Computed values

## monoclinic O$_{6}$RuY$_{2}$ (P2$_{1}$/c, No. 14)
r²SCAN results
rigidity modulus: 45.5 GPa
Young's modulus of elasticity: 116 GPa
Poisson's ratio: 0.27
ρ: 5.41 g cm⁻³
inverse volume compressibility: 67.9 GPa
elastic anisotropy index Aᵁ: 2.0

## elpasolite Cs2NaLuCl6 (Fm-3m)
r2SCAN+rVV10 results
rigidity modulus: 15.0 GPa
Young's modulus of elasticity: 37.6 GPa
Poisson's ratio: 0.25
ρ: 3.83 g cm⁻³
inverse volume compressibility: 25.3 GPa
elastic anisotropy index Aᵁ: 0.29

## YScTe3 (P21/m)
r2SCAN+rVV10 results
rigidity modulus: 20.0 GPa
Young's modulus of elasticity: 50.6 GPa
Poisson's ratio: 0.26
ρ: 5.28 g cm⁻³
inverse volume compressibility: 34.9 GPa
elastic anisotropy index Aᵁ: 0.31

## monoclinic FeMnO$_{6}$Si$_{2}$ (C2/c, No. 15)
r2SCAN+U results
rigidity modulus: 48.2 GPa
Young's modulus of elasticity: 123 GPa
Poisson's ratio: 0.27
ρ: 3.80 g cm⁻³
inverse volume compressibility: 75.1 GPa
elastic anisotropy index Aᵁ: 1.6
lab value: FeMnO6Si2 (pyroxmangite, P-1): density 3.817 g/cm³ (298 K, X-ray)

## Ti5Ta2Al2 (C2/m)
r²SCAN results
rigidity modulus: 51.9 GPa
Young's modulus of elasticity: 137 GPa
Poisson's ratio: 0.32
ρ: 7.10 g cm⁻³
inverse volume compressibility: 129 GPa
elastic anisotropy index Aᵁ: 2.9

## tetragonal CuSiY (I4$_{1}$md, No. 109)
r²SCAN results
rigidity modulus: 57.2 GPa
Young's modulus of elasticity: 145 GPa
Poisson's ratio: 0.27
ρ: 5.33 g cm⁻³
inverse volume compressibility: 103 GPa
elastic anisotropy index Aᵁ: 0.07

## C8H20N2O4 (P-1)
r2SCAN+rVV10 results
rigidity modulus: 5.6 GPa
Young's modulus of elasticity: 14.8 GPa
Poisson's ratio: 0.33
ρ: 1.28 g cm⁻³
inverse volume compressibility: 13.6 GPa
elastic anisotropy index Aᵁ: 1.4

## AgScTe2 (P-421m)
r2SCAN+rVV10 results
rigidity modulus: 24.6 GPa
Young's modulus of elasticity: 64.1 GPa
Poisson's ratio: 0.30
ρ: 6.42 g cm⁻³
inverse volume compressibility: 54.5 GPa
elastic anisotropy index Aᵁ: 0.89

## tetragonal BiMgPd$_{14}$ (P4/mmm, No. 123)
r²SCAN results
rigidity modulus: 40.5 GPa
Young's modulus of elasticity: 112 GPa
Poisson's ratio: 0.39
ρ: 11.5 g cm⁻³
inverse volume compressibility: 164 GPa
elastic anisotropy index Aᵁ: 2.3

## cubic BrMoS (F$\bar{4}$3m, No. 216)
r²SCAN results
rigidity modulus: 36.6 GPa
Young's modulus of elasticity: 90.8 GPa
Poisson's ratio: 0.24
ρ: 5.48 g cm⁻³
inverse volume compressibility: 58.4 GPa
elastic anisotropy index Aᵁ: 0.25

## NdSb2 (Cmce)
r2SCAN+rVV10 results
rigidity modulus: 33.3 GPa
Young's modulus of elasticity: 85.0 GPa
Poisson's ratio: 0.28
ρ: 7.34 g cm⁻³
inverse volume compressibility: 61.7 GPa
elastic anisotropy index Aᵁ: 0.76

## orthorhombic Na$_{4}$Se$_{4}$Si (Pnma, No. 62)
r2SCAN+rVV10 results
rigidity modulus: 12.3 GPa
Young's modulus of elasticity: 31.3 GPa
Poisson's ratio: 0.27
ρ: 3.17 g cm⁻³
inverse volume compressibility: 22.2 GPa
elastic anisotropy index Aᵁ: 0.31

## tetragonal Ag$_{3}$Ba$_{2}$Ga$_{4}$In (P$\bar{4}$m2, No. 115)
r²SCAN results
rigidity modulus: 24.7 GPa
Young's modulus of elasticity: 64.3 GPa
Poisson's ratio: 0.30
ρ: 6.87 g cm⁻³
inverse volume compressibility: 54.1 GPa
elastic anisotropy index Aᵁ: 0.69

## tetragonal FeRuTaTi (P4mm, No. 99)
r²SCAN results
rigidity modulus: 97.1 GPa
Young's modulus of elasticity: 252 GPa
Poisson's ratio: 0.30
ρ: 11.1 g cm⁻³
inverse volume compressibility: 210 GPa
elastic anisotropy index Aᵁ: 0.15

## monoclinic Au$_{8}$CaMg$_{2}$ (C2/m, No. 12)
r²SCAN results
rigidity modulus: 28.7 GPa
Young's modulus of elasticity: 79.0 GPa
Poisson's ratio: 0.37
ρ: 13.8 g cm⁻³
inverse volume compressibility: 104 GPa
elastic anisotropy index Aᵁ: 0.65

## orthorhombic Al$_{3}$Co$_{4}$Ga (Pmmm, No. 47)
r²SCAN results
rigidity modulus: 126 GPa
Young's modulus of elasticity: 305 GPa
Poisson's ratio: 0.21
ρ: 7.01 g cm⁻³
inverse volume compressibility: 175 GPa
elastic anisotropy index Aᵁ: 0.31